Calculated properties

BaSr2NiO4 (space group C2/c, monoclinic), at 2.5 GPa
functional: SOGGA11
net moment: 0.25 μB/atom

WPt3In2 (space group P4/mmm)
functional: PET-OMat-S (machine-learned potential)
energy of formation: -0.27 eV/atom

Zr2WC2 (space group R3m, rhombohedral)
functional: PET-OMat-S (machine-learned potential)
elastic constant C44: 107.0 GPa
Poisson's ratio (Hill average): 0.267
longitudinal speed of sound in a polycrystal: 6.233 km/s
transverse speed of sound in a polycrystal: 3.515 km/s
elastic Debye temperature: 483.5 K

PdLiIn2 (space group Fm-3m)
functional: HSE06
remark: without LO-TO splitting
top optical phonon: 317 cm-1

KZrAsO5 (space group C2/c, monoclinic)
functional: SevenNet-0 (machine-learned potential)
volume: 15.3 Å³/atom

V4Au2CN (space group P-3m1, trigonal)
functional: r²SCAN
resistivity from phonons at 300 K (in the basal plane): 30.99 μΩ cm
resistivity from phonons at 300 K (along c): 26.21 μΩ cm
electron-phonon coupling constant λ: 0.398
electrons' mean free path at 300 K: 4.761 nm

TiWRu2 (space group Cmcm, orthorhombic)
functional: GGA-PBEsol
elastic Debye temperature: 372.1 K

TaPt (space group P4/nmm, tetragonal)
functional: HSE06
volume: 16.6 Å³/atom